Simulation summary

At the the study of a defect (r²SCAN, against HSE06's band edges) level, H_i in Cu2MgGeTe4 (space group I-4) shows a mid-gap defect formation energy in the most favourable chemical-potential limit of 1.61 eV. At the DFT-r2SCAN level, Nb2Al2C (space group P6_3/mmc) shows a cell volume per atom of 15.9 Å^3/atom. At the DFT-r2SCAN level, NaScHf2S6 (space group P-31m) shows an elastic shear modulus of 20 GPa and a Young's modulus (Y) of 49 GPa. At the DFT-r2SCAN level, BaLaCuThS5(111) surface (space group Fmmm) shows an E_surf of 0.61 J/m2. According to DFT-r2SCAN, BaB5C2N2H3 (space group Pc) has an E_f of -0.68 eV/atom. At the DFT-r2SCAN level, IrCu2Zn(001) surface (space group C2/m) shows an E_surf of 1.52 J/m2. According to DFT-r2SCAN, YFe11Al (space group P4/nmm) has a theoretical density of 6.80 g/cm3, an energy above the convex hull of competing phases of 36 meV per atom, an atomization energy per atom of 4.58 eV/atom and a density of states at the Fermi level of 0.72 per eV per atom. According to r²SCAN+U, Ba8MgMn3O12 (space group Pm) has a net magnetization of 0.00 Bohr magnetons per atom. At the DFT-r2SCAN level, the (131) surface of Hf5TaC6 (space group C2/m) shows a workfunction of 3.71 eV. At the r²SCAN+rVV10 level, the (100) surface of rock-salt TiN (space group Fm-3m) shows a workfunction of 2.81 eV. In the lab, TiN (Fm-3m) shows a work function of 3.74 eV. At the DFT-r2SCAN level, BaCuH (space group P6_3/mmc) shows a cell volume per atom of 22.5 Å^3/atom. According to DFT-r2SCAN, MgCrZr2N4 (space group I4/mmm) has an E_f of -1.47 eV/atom. At the DFT-r2SCAN level, the (114) surface of BaPtSb (space group I41md) shows an E_surf of 0.72 J/m2. According to DFT-HSE06, LuTeBr (space group Pmmn) has a cell volume per atom of 37.0 Å^3/atom. According to DFT-r2SCAN, Hg3Bi (space group P4/mmm) has a cell volume per atom of 29.8 Å^3/atom. According to r²SCAN+rVV10, the (11-1) surface plane of diopside (calcium magnesium disilicate) (space group C2/c) has an E_surf of 1.40 J/m2. According to DFT-r2SCAN, NbMo3B5 (space group Cmcm) has an E_f of -0.60 eV/atom. At the DFT-HSE06 level, SrGe2 (space group Pnma) shows a theoretical minimum vertical gap between the valence and conduction bands of 0.99 eV. At the DFT-r2SCAN level, ScNbNi6 (space group P-6m2) shows a net magnetization of 0.00 Bohr magnetons per atom. According to DFT-PBEsol, Zr3Co5Si (space group P-3m1) has a net magnetization of 0.00 Bohr magnetons per atom. At the DFT-r2SCAN level, Pd9Ti12Se8S16 (space group R-3m) shows a theoretical density of 5.36 g/cm3, an energy above the convex hull of competing phases of 68 meV per atom, an atomization energy per atom of 4.69 eV/atom and a density of states at the Fermi level of 0.41 per eV per atom. At the DFT-HSE06 level, RbKSn2 (space group I4_1/acd) shows a theoretical band gap of 1.31 eV. According to r²SCAN, with the LDA for the positron, antiperovskite Mg3AsN (vacancy: N) has a lifetime of delocalized positrons in the perfect lattice of 165 ps and a probability of finding the positron within 2 Å of the vacant nitrogen site of 11 %. At the DFT-r2SCAN level, LiHfCu4(100) surface (space group F-43m) shows an E_surf of 1.54 J/m2.